Calculated properties

[HSE06 on r2SCAN geometries] amorphous Ga-Zn mixed oxide with a molar Ga-to-Zn ratio of 5:1, Ga atom (neighbours O at 1.85, 1.88 and 1.93 Å; H at 1.64 Å; nearest metal Ga at 3.06 Å; 1.64 Å from the defect) at an O vacancy holding one H (charge +1; as H on metal; the missing O was bonded to 2 Ga and 1 Zn; nearest metals Ga at 1.9 Å, Ga at 2.0 Å, Ga at 3.2 Å, Ga at 3.3 Å and Zn at 3.5 Å) (remark: such values missed their lab check; a learned potential made the glass): C_Q (e²qQ/h) of ⁷¹Ga = 18.3 MHz, quadrupolar asymmetry parameter η_Q = 0.34